Calculated properties

formula; symmetry; case; functional; formation energy [eV/atom]; measured
MgAs2O6; P321; no spin; r2SCAN+U; -1.82; -
Ca2Fe2TaN5; Cmc21; -; r²SCAN; -0.91; -
NiVF4; P21/c, monoclinic; -; r2SCAN+U; -2.65; -
LuGa3O6; P21/c, monoclinic; -; r2SCAN+rVV10; -2.59; -
Ta3B; R-3c, rhombohedral; -; r²SCAN; -0.14; -
Sb4As2Te3; P-3m1, trigonal; -; r2SCAN+rVV10; -0.04; -
Ag2TiF6; P42/mnm, tetragonal; -; r²SCAN; -2.59; -
LaGeO2(PO4); P21/c; -; r²SCAN; -2.74; -
FeB; I41/amd; -; r²SCAN; -0.26; FeB (Pnma): formation enthalpy = -71.13 kJ/mol (298 K)
WSbO5; P1, triclinic; -; r2SCAN+rVV10; -1.98; -
MgMoF8; P21212; -; r2SCAN+rVV10; -3.02; -
Fe3GaO6; P-1; -; r2SCAN+U; -1.79; -
Mn2SiO6; P42/mnm; -; r2SCAN+U; -2.21; -
Mn3P; Pm-3m; -; r²SCAN; -0.26; -
SrW3; P-3m1; -; r²SCAN; 0.05; -
Li2CoH2; I4/mmm, tetragonal; -; r2SCAN+rVV10; -0.18; -
TiTa3C; P21/m, monoclinic; -; GGA-PBEsol; -0.38; -
Mg(VO)2(PO4)2; C2/m, monoclinic; -; r2SCAN+U; -2.61; -
Hf2B; P63/mmc, hexagonal; -; r²SCAN; -0.51; -
ScZr3N5; Cm; -; r²SCAN; -1.87; -
Cu2IrO4; P2/m; -; r²SCAN; -0.63; -
CuPdO2; Pmm2; -; r²SCAN; -0.68; -
AsTeO4Br; I4/mmm, tetragonal; -; r2SCAN+rVV10; -1.00; -
NaNi4O8; Cmcm, orthorhombic; -; r²SCAN; -1.11; -